DFT results

Co(PF2)(PF3)2 on the Al/Co-terminated (110) surface of CoAl
functional: rev-vdW-DF2
remark: the program warned about an electronic state
nearest surface Al distance from adsorbate Co: 2.36 Å
shortest Co-Co bond length at the adsorbate/surface interface: 2.57 Å
nearest surface Co distance from adsorbate P: 2.16 Å
nearest surface Al distance from adsorbate P: 2.66 Å
maximum Co-P bond length within the adsorbate: 2.17 Å
maximum F-P bond length within the adsorbate: 1.65 Å